Computed values

r2SCAN+D3(BJ) run on C2H8IN (space group C2/m, No. 12) finished: electron effective mass m* = 0.81 m_0
BEEF-vdW run on RbCN (space group R3m, No. 160) finished: electron effective mass m* = 0.99 m_0
rev-vdW-DF2 run on WSe2 (tungsten selenide) (space group P-6m2, No. 187), under 0.5 GPa pressure finished: electron effective mass m* = 0.49 m_0
TASK run on BaBi2O6 (space group P-31m) finished: electron effective mass m* = 0.62 m_0